Calculated properties

silylation channel of the gas-phase MoOF4 + SiH4 reaction leading to MoO(SiH3)F3 + HF by r2SCAN-D4//ωB97X-D3(BJ) (ωB97X-V for some structures) (remark: not checked against measurements) → 298 K activation enthalpy for the singlet channel measured from the separated-reactant asymptote 171.3 kJ mol⁻¹
Hf(OMe)4 adsorbed on amorphous SiO2 with 4.1 F per nm², coverage 0.69 per nm², intact by r2SCAN+rVV10 (remark: not checked against measurements; one small patch, and a learned potential made the glass; counts from the monomer, though the vapour can be largely dimers; the surface is metastable, as it has a lower form; at best metastable, as a reacted form is lower in r2SCAN+rVV10) → ΔE_ads (negative means binding) -1.31 eV
the reaction cyclo[CH2CH2CH2CHCH]* → cyclo[CH2CH2CHCHCH]* + H* on Al/Rh-terminated RhAl(110) by optB88-vdW//rev-vdW-DF2 (remark: the same calculation in rev-vdW-DF2 missed its lab check) → energy barrier for the surface reaction from the adsorbed initial state 0.90 eV, apparent activation energy relative to the gas-phase reactant -0.24 eV
amorphous InGaZnO4, Ga atom (bonded to 4 O; 2.90 Å from the defect) at an O vacancy (charge +2; the missing O was bonded to 1 Ga and 2 Zn; nearest metals Zn at 2.6 Å, Zn at 2.8 Å, Zn at 2.9 Å, Ga at 2.9 Å and Ga at 3.5 Å) by DFT-r2SCAN (remark: such values missed their lab check; a learned potential made the glass) → ⁷¹Ga NMR quadrupolar coupling parameter C_Q -33.5 MHz, asymmetry parameter of the nuclear quadrupole interaction 0.77
the (30-32) twin boundary in WC-type WC by LAK + Landauer transport (remark: the same calculation in r2SCAN missed its lab check on pure metals' clean boundaries) → RA product 10.9 fΩ m², average electron reflection coefficient 69.5 %, Landauer–Büttiker conductance per unit area 0.06366 ×10¹⁵ S/m²
clean C54 TiSi2(001) surface, surface Ti atom (bonded to 7 Si, and to O of the adsorbate; 0.1 Å below the adsorbate-free surface's top heavy atom) beside reacted O3 (split into 3 × O (on Si and Ti)), coverage 0.64 per nm² by PBEsol ΔSCF on r2SCAN+rVV10 geometries (remark: its lab check passed, but had no case like this; the thin slab distorts; the surface is metastable, as it has a lower form; its calibration, in a metal, may not carry over; other products may be lower) → Ti 2p3/2 core-electron binding energy (CEBE) from EF on a scale anchored to one measured line 453.73 eV
zincblende AsB, ruthenium replacing boron, charge +1, no free-carrier scattering, 1e20 defects/cm³ by HSE06 (partly with r2SCAN force constants) + T-matrix and Boltzmann transport (remark: the same calculation in r2SCAN missed its lab check on dopants that give free carriers; from a small supercell, whose images affect the defect strongly) → average inverse relaxation time for phonon-defect scattering at 1.5 THz (mass term only) 0.38 ns⁻¹, average inverse relaxation time for phonon-defect scattering at 2 THz (mass term only) 1.5 ns⁻¹, average inverse relaxation time for phonon-defect scattering at 3 THz (mass term only) 17 ns⁻¹, average inverse relaxation time for phonon-defect scattering at 4 THz (mass term only) 100 ns⁻¹, average inverse relaxation time for phonon-defect scattering at 6 THz (mass term only) 33 ns⁻¹, average inverse relaxation time for phonon-defect scattering at 8 THz (mass term only) 33 ns⁻¹
bare Cu(111), reaction HfCp(NMe2)3 → C11H22HfN3* + H* (by C-H scission; HfCp(NMe2)3 = (cyclopentadienyl)tris(dimethylamido)hafnium) at a full inhibitor layer of diethyl sulfide (bound by Et2S → C4H9S* + ½ H2; 2.7 per nm²), less one molecule per cell,, 1.48 nm² cell, gas at 10 Pa by transition-state theory on rev-vdW-DF2//r2SCAN+rVV10 (remark: not checked against measurements; an unconfirmed saddle; with estimated vibrations) → Arrhenius activation energy of the surface reaction starting from the adsorbed state at 250 °C 0.69 eV, base-10 logarithm of the unimolecular rate constant from the adsorbed state in s⁻¹ at 250 °C 6.0, lg(k_rev/s⁻¹), T = 250 °C 11.9, log10 of the probability of reaction per gas-surface collision at 250 °C -6.5
amorphous In-Ga-Zn oxide (In:Ga:Zn = 1:3:6), In atom (neighbours O at 2.09, 2.09, 2.13, 2.23 and 2.40 Å; nearest metal Zn at 3.02 Å; 5.68 Å from the defect) at an O vacancy (charge +1; the missing O was bonded to 1 Ga and 2 Zn; nearest metals Zn at 1.8 Å, Ga at 1.8 Å, Ga at 2.8 Å, Zn at 2.9 Å and Zn at 3.4 Å) by DFT-r2SCAN (remark: a learned potential made the glass; it may ionize in a larger cell; this form is never the stable one in HSE06) → s-channel spin population in the atom's projector augmented-wave sphere 0.002 electrons, p-projected spin density integrated over the atomic PAW sphere 0.000 electrons, l = 2 spin population in the atom's PAW augmentation sphere 0.000 electrons
gaseous AlCl(NCO), name: chloro(isocyanato)aluminium by ωB97M-V//ωB97X-D3(BJ) → Al 3s component of the MO hosting the attached electron after geometry relaxation of the anion 55 %, Al 3p component of the MO hosting the attached electron after geometry relaxation of the anion 21 %, Cl 3p component of the MO hosting the attached electron after geometry relaxation of the anion 12 %, fraction of the excess-electron orbital not spanned by the occupied free-atom shells at the anion equilibrium geometry 5 %, excess-electron orbital RMS radius (optimised anion) 2.0 Å
Al3Li (space group Pm-3m), chemical (antisite) disorder, long-range order parameter 0.00, where 1 is ordered and 0 random by DFT-PBEsol → minimum interatomic distance r_min for Li-Li pairs 2.75 Å, shortest Li–Al distance 2.74 Å, minimum interatomic distance r_min for Al-Al pairs 2.76 Å
Cu2O(100) with bridging OH at an areal density of 5.6/nm², standing in for copper's native oxide, reaction Ru(tmm)(CO)3 → Ru(tmm)(CO)2* + CO (Ru(tmm)(CO)3 = tricarbonyl(trimethylenemethane)ruthenium) at a full inhibitor layer of acetylacetone (enol) (bound by Hacac + OH* → C5H7O2* + H2O; 2.8 per nm²), less one molecule per cell,, 1.43 nm² cell, gas at 10 Pa by transition-state theory on optB88-vdW//r2SCAN+rVV10 (remark: not checked against measurements; from a constrained structure, not a true saddle; with estimated vibrations) → log₁₀ of the net reaction rate per surface site (s⁻¹) at 150 °C, side reactions ignored -13.1, log₁₀ of the net reaction rate per surface site (s⁻¹) at 250 °C, side reactions ignored -10.9, log₁₀ of the net reaction rate per surface site (s⁻¹) at 350 °C, side reactions ignored -9.3
SeZn, tantalum interstitial defect by DD-RSH-CAM (remark: a lower state may be missing; this method missed its lab check on levels) → no-phonon line energy for hole trapping by the defect in charge state +1 2.46 eV, reorganisation energy λ for hole capture by a centre of charge +1 0.39 eV, mean phonon energy Eph for capture of a hole by the +1 charge state 21 meV, lower-bound estimate of the Huang–Rhys parameter S for hole trapping in charge state +1 18.4, classical hole capture barrier from the configuration coordinate diagram (initial charge +1) 2.77 eV, luminescence band maximum for radiative capture of a hole by the defect with charge +1 2.07 eV
C (space group Fd-3m), boron interstitial defect, charge -1 by DFT-HSE06 (remark: from a small supercell, whose images affect the defect strongly) → nearest-neighbor B–C distance (2 C atoms) 1.57 Å, B–C stretching force constant for the 2 nearest C neighbors 17.6 eV/Å², B–C distance (3rd nearest C atom) 1.58 Å, k_stretch(B–C) for the 3rd nearest C 15.7 eV/Å², d(B–C) for the 4th nearest C atom 1.60 Å, spring constant along the line from boron to the 4th closest carbon atom 13.1 eV/Å²
reaction Ta(N(CH3)2)3(NH2)* → Ta(N(CH3)2)3(NH)* + H* on N-terminated ε-TaN(10-11) by r2SCAN+rVV10//rev-vdW-DF2 (remark: this method puts whole depositions too far uphill) → ΔrE for separately adsorbed species -1.30 eV
gas-phase DEA reaction CFClI2 + e⁻ → CClI2 + F⁻ by B2GP-PLYP-D3(BJ)//ωB97X-D3(BJ) (remark: not checked against measurements) → 0 K thermochemical threshold energy 0.86 eV